DFT results

amorphous HfO2 with 6.7 OH/nm², reaction O-[C3H9Si]* + ZrCp(NMe2)3 → O-Zr(C5H5)(NMe2)2* + [C3H9Si]NMe2 (ZrCp(NMe2)3 = (cyclopentadienyl)tris(dimethylamido)zirconium) at a full inhibitor layer of (dimethylamino)trimethylsilane (bound by SiMe3(NMe2) + H* → SiC3H9* + C2H7N; 2.5 per nm²), less one molecule per cell,, 1.19 nm² surface unit cell by optB88-vdW//r2SCAN+rVV10 (remark: not checked against measurements; one patch of a glass that a learned potential made) → reaction energy (from the separated reactants to the adsorbed products) -1.70 eV, reaction energy (from the separated reactants to the separated products) -0.74 eV